Simulation summary

compound  space group  case  functional  remark  result
Mn3Pt2Ni5  Pmmm  (110) surface, 4.2 Å film  DFT (r2SCAN)  -  density of states within about 0.2 eV of the Fermi energy 0.654 states/eV per atom; degree of spin polarisation around E_F -46.14 %; largest on-site spin moment 4.024 μB
monoclinic RaMn2O3  C2/m  -  MS0  -  calculated maximum gap around the Fermi energy 1.145 eV; calculated E_LUMO − E_HOMO 1.145 eV
tetragonal TiHg  P4/mmm  (110) facet, t_film = 12.7 Å  hybrid DFT (HSE06)  -  density of states within about 0.2 eV of the Fermi energy 0.464 states/eV per atom; degree of spin polarisation around E_F 8.66 %; largest on-site spin moment 1.666 μB
K2NiF4-type Ca2SiO4  I4/mmm  (100) facet, t_film = 5.3 Å  DFT-PBEsol  -  CBM depth below vacuum 1.78 eV
C14 Laves phase Na2Ba  P63/mmc  -  DFT (r2SCAN)  -  density of states within about 0.4 eV of the Fermi energy 0.797 states/eV per atom
orthorhombic PdGeS  Pca2_1  Tl atom occupying a Ge lattice site (TlGe), 1 out of 8  r2SCAN+SOC  doubtful: it includes the strain energy of another functional's geometry  ΔE_sub 1.44 eV
tetragonal CoPt4Ni  P4/mmm  -  EAM (force field)  -  volume per atom 13.5 Å^3/atom
tetragonal ScAlGe  P4/nmm  (100) facet, t_film = 7.7 Å  DFT (r2SCAN)  -  γ_surf 1.22 J m⁻²
BaV2O6  P21/c  (010) surface, 10.6 Å film  DFT-PBEsol  -  ionisation energy 6.65 eV
RaGaAs  P3m1  neutral Ga vacancy, 27-atom cell, from the pure elements  hybrid DFT (HSE06)  doubtful: it includes the strain energy of another functional's geometry  formation enthalpy 0.27 eV
monoclinic Ga7P2Sb5  Cm  Zn atom occupying a Ga lattice site (ZnGa) (site 1 of 7), 1 out of 21  r2SCAN+D3(BJ)  -  calculated E_LUMO − E_HOMO 0.000 eV
monoclinic ordered CdSiP0.5As1.5  C2  -  vdW-DF-C09  -  volume per atom 23.2 Å^3/atom
Mg2YPd5  I4/mmm  -  HSEsol  -  density of states within about 0.4 eV of the Fermi energy 0.261 states/eV per atom
InAl3B2As6  P1  Pb substituting for Al (site 2 of 3), 1 in 6  DFT (r2SCAN)  -  calculated E_LUMO − E_HOMO 0.000 eV
orthorhombic AgCu2Al4  Fmm2  -  DFT-PBEsol  -  density of states within about 0.4 eV of the Fermi energy 0.361 states/eV per atom
tetragonal SmBi2O4Br  P4/mmm  neutral vacancy on the Sm sublattice (VSm), vs. pure elements, 32 atoms/cell  DFT-PBEsol  -  formation enthalpy 10.97 eV